Computed values

K$_2$SbF$_5$ (space group Cmcm); r2SCAN; density: 3.62 g/cm³
YSc$_2$Ag$_2$ (space group Cmcm); r2SCAN; density: 5.82 g/cm³
Ba$_2$RhSb (space group Amm2); r2SCAN+rVV10; density: 6.20 g/cm³
AgSnSbTe$_3$ (space group P2$_1$/m); r2SCAN+rVV10; density: 6.74 g/cm³
CeAg2Ge2 (space group I4/mmm); r2SCAN; density: 8.12 g/cm³
Ba$_2$ZnTeO$_6$ (space group R-3m); r2SCAN; density: 6.63 g/cm³
YCu$_2$Ge$_2$ (space group P4/nmm); r2SCAN; density: 7.15 g/cm³
NiPd$_6$Pt (space group P4/mmm); r2SCAN; density: 12.7 g/cm³
Pt$_2$Ge (space group P4/nmm); r2SCAN; density: 16.1 g/cm³
Zr2Co3Ge (space group P63/mmc); r2SCAN; density: 8.48 g/cm³
Sr$_2$Ni$_4$BiSb$_3$ (space group P-4m2); r2SCAN; density: 7.72 g/cm³
Y$_2$Ni$_3$PtGe$_4$ (space group P-4m2); r2SCAN; density: 8.56 g/cm³
HfCo$_4$Zn (space group F-43m); r2SCAN; density: 10.4 g/cm³
BaCoO3 (space group Cmcm); r2SCAN+U; density: 5.36 g/cm³ [experimental value: BaCoO3 (BaNiO3 type, P63/mmc): density = 6.1 g/cm³]
Ge$_4$Te$_2$SeS (space group Fmm2); r2SCAN+rVV10; density: 5.52 g/cm³
SrPd2F6 (space group C2/m); r2SCAN+rVV10; density: 4.90 g/cm³
Cs2Pt(CN)4Br2 (space group C2/c); r2SCAN; density: 3.80 g/cm³
Ba$_2$PrNbO$_6$ (space group R-3); r2SCAN; density: 6.25 g/cm³ [experimental value: Ba2PrNbO6 (Fm-3m): density = 6.462 g/cm³]
SrAu$_4$Ga$_2$Al (space group R-3m); r2SCAN (remark: elastically unstable); density: 10.7 g/cm³
HgBeO$_2$ (space group I-42d); r2SCAN; density: 9.28 g/cm³
Pd$_2$AuSi$_4$ (space group R-3m); r2SCAN; density: 7.57 g/cm³
YBi$_3$ (space group Pmm2); r2SCAN+rVV10; density: 9.06 g/cm³
ZrTi$_2$Co$_9$ (space group R-3m); r2SCAN; density: 7.89 g/cm³
Sr3LaCr2Mo2O12 (space group Pm); r2SCAN+U; density: 6.07 g/cm³
MgSn(SO4)3 (space group R3c); r2SCAN; density: 3.03 g/cm³ [experimental value: MgSn(SO4)3 (rhombohedral): density = 3.2 g/cm³]
Ca$_2$Ni$_4$GaSn$_3$ (space group P-4m2); r2SCAN; density: 6.51 g/cm³
Sr$_2$CaReO$_6$ (space group P2$_1$/c); r2SCAN; density: 6.01 g/cm³
U2AmO6 (space group P2); r2SCAN+U; density: 11.13 g/cm³
Cs2US2F2 (space group C2/m); r2SCAN+rVV10; density: 5.17 g/cm³
YVO$_2$(SeO$_3$)$_2$ (space group Aem2); r2SCAN; density: 4.57 g/cm³ [experimental value: YVO2(SeO3)2 (phase not stated): density = 4.571 g/cm³ (orthorhombic, space group Amb2 setting, X-ray diffraction)]
Fe$_3$O$_4$ (space group Imma); r2SCAN+U; density: 5.11 g/cm³ [experimental value: Fe3O4 (Fd-3m): density = 5.18 g/cm³ (298 K)]
TeSe (space group Pmmn); r2SCAN+rVV10; density: 5.07 g/cm³